First-principles data

Task: estimate the r2SCAN meta-GGA result for Ge substituting for In in Ca2Au3InAl4 (P-4m2) (1 in 4).
Answer: lattice constant a 4.344 Å, lattice constant c 10.90 Å, mean distance from the doped site to its 4 nearest neighbours 2.573 Å and change in volume per atom -0.919 %

Q: What does r2SCAN meta-GGA give for substitutional zirconium on the bismuth site (Zr(Bi)) (site 1 of 2) in Bi₂O₅Sr₂ (P2₁/m, No. 11) (1 out of 8)?
A: The lattice constant a is 7.305 Å, the lattice constant b is 6.154 Å, the lattice constant c is 7.732 Å, the mean distance from the doped site to its 3 nearest neighbours is 1.981 Å and the change in volume per atom is -1.781 %.

Q: What does DFT (PBEsol) give for substitutional phosphorus on the sulfur site (P(S)) in CoRb₂S₂ (Ibam, No. 72) (doped with 25% phosphorus) (remark: not the ground state)?
A: The lattice constant a is 6.818 Å, the lattice constant b is 13.09 Å, the lattice constant c is 6.006 Å, the mean distance from the doped site to its 2 nearest neighbours is 2.112 Å and the change in volume per atom is 0.457 %.

Task: estimate the r2SCAN meta-GGA result for substitutional tin on the gallium site (Sn(Ga)) in GaLiSe₄Zn₂ (I-42m, No. 121) (1 out of 4).
Answer: lattice constant a 5.749 Å, lattice constant c 11.34 Å, mean distance from the doped site to its 4 nearest neighbours 2.697 Å and change in volume per atom 2.260 %

Task: estimate the r2SCAN meta-GGA result for Ir₅SrZn₇ (C2, No. 5).
Answer: lattice constant a 10.39 Å, lattice constant b 8.546 Å and lattice constant c 5.490 Å

Q: What does DFT (PBEsol) give for a (111) film of NbW (about 7 Å thick)?
A: The lattice constant a is 4.526 Å, the mean distance to the nearest neighbour is 2.655 Å and the height between the outermost atoms is 6.181 Å.

Q: What does r2SCAN meta-GGA give for Cd₄MgSeTe₄ (Cm, No. 8)?
A: The lattice constant a is 15.13 Å, the lattice constant b is 4.569 Å and the lattice constant c is 11.17 Å.

Task: estimate the r2SCAN meta-GGA result for ordered GaP₀.₈Sb₀.₂ (I-4, No. 82).
Answer: lattice constant a 8.820 Å, lattice constant c 5.584 Å, density 4.543 g/cm³, mean distance to the nearest neighbour 2.389 Å and shortest distance between two atoms 2.363 Å

Task: estimate the r2SCAN meta-GGA result for Ba₂Pt₅Si (I4mm, No. 107).
Answer: lattice constant a 5.847 Å and lattice constant c 10.66 Å

Task: estimate the r2SCAN meta-GGA result for substitutional antimony on the selenium site (Sb(Se)) (site 1 of 2) in Cd₅SSe₂Te₂ (Cm, No. 8) (1 out of 6).
Answer: lattice constant a 14.76 Å, lattice constant b 4.420 Å, lattice constant c 10.87 Å, mean distance from the doped site to its 4 nearest neighbours 2.753 Å and change in volume per atom 1.197 %

Q: What does r2SCAN meta-GGA give for substitutional yttrium on the calcium site (Y(Ca)) in cubic calcium metasilicate perovskite (Pm-3m, No. 221) (doped with 12.5% yttrium) (remark: doubtful: the cell's symmetry or starting geometry may have kept it from a lower structure)?
A: The lattice constant a is 3.590 Å, the mean distance from the doped site to its 12 nearest neighbours is 2.514 Å and the change in volume per atom is 1.651 %.

Task: estimate the r2SCAN meta-GGA result for Mo substituting for Cr in TaCr2 (Fd-3m) (1 in 16).
Answer: lattice constant a 6.929 Å, mean distance from the doped site to its 6 nearest neighbours 2.505 Å and change in volume per atom 1.551 %

Q: What does r2SCAN meta-GGA give for substitutional manganese on the copper site (Mn(Cu)) in stannite-type CdCu₂SnTe₄ (doped with 6.25% manganese)?
A: The lattice constant a is 6.273 Å, the lattice constant c is 12.42 Å, the mean distance from the doped site to its 4 nearest neighbours is 2.727 Å and the change in volume per atom is 1.021 %.

Task: estimate the r2SCAN meta-GGA result for substitutional germanium on the aluminum site (Ge(Al)) in V-phase AlSc₂Si₂ (1 out of 6).
Answer: lattice constant a 6.595 Å, lattice constant c 3.989 Å, mean distance from the doped site to its 4 nearest neighbours 2.659 Å and change in volume per atom 0.120 %

Q: What does r2SCAN meta-GGA give for Pt₂Ru₃W₃ (Pmmm, No. 47)?
A: The lattice constant a is 3.902 Å, the lattice constant b is 3.915 Å and the lattice constant c is 7.678 Å.

Q: What does r2SCAN meta-GGA give for Ga₂In₁₂P₁₃Sn (R3, No. 146)?
A: The lattice constant a is 10.99 Å and the lattice constant c is 20.51 Å.

Q: What does r2SCAN meta-GGA give for ordered Hf₀.₇₅Zr₀.₂₅O₂ (I-42m, No. 121)?
A: The lattice constant a is 5.067 Å and the lattice constant c is 10.42 Å.

Q: What does r2SCAN meta-GGA give for Ni substituting for Cr in NaCaCrH6 (F-43m) (1 in 4)?
A: The lattice constant a is 7.167 Å and the change in volume per atom is -2.704 %.

Q: What does r2SCAN meta-GGA give for substitutional arsenic on the silicon site (As(Si)) (next to 3 Ge, 3 Mo, 2 Si and 2 Ta) in Ge₄Mo₃Si₄Ta (Pm, No. 6) (1 out of 8)?
A: The lattice constant a is 6.263 Å, the lattice constant b is 3.415 Å, the lattice constant c is 8.565 Å, the mean distance from the doped site to its 10 nearest neighbours is 2.773 Å and the change in volume per atom is 0.713 %.

Q: What does r2SCAN meta-GGA give for substitutional lead on the aluminum site (Pb(Al)) in AlCrS₄Zn (Imma, No. 74) (1 out of 4)?
A: The lattice constant a is 7.203 Å, the lattice constant b is 7.136 Å, the lattice constant c is 10.13 Å, the mean distance from the doped site to its 6 nearest neighbours is 2.695 Å and the change in volume per atom is 3.966 %.

Q: What does r2SCAN meta-GGA give for substitutional mercury on the zinc site (Hg(Zn)) in PtSr₂Zn (Amm2, No. 38) (1 out of 6)?
A: The lattice constant a is 4.471 Å, the lattice constant b is 4.513 Å, the lattice constant c is 11.43 Å, the mean distance from the doped site to its 2 nearest neighbours is 2.853 Å and the change in volume per atom is 0.775 %.

Task: estimate the r2SCAN meta-GGA result for SrIrIn2Ga2 (Pmma).
Answer: lattice constant a 8.340 Å, lattice constant b 4.256 Å and lattice constant c 7.328 Å

Q: What does r2SCAN meta-GGA give for MoN₂Zr (Pnma, No. 62)?
A: The lattice constant a is 5.517 Å, the lattice constant b is 3.050 Å and the lattice constant c is 10.47 Å.

Q: What does r2SCAN meta-GGA give for CS₂SeY₄ (P2/m, No. 10)?
A: The lattice constant a is 6.711 Å, the lattice constant b is 3.840 Å and the lattice constant c is 6.851 Å.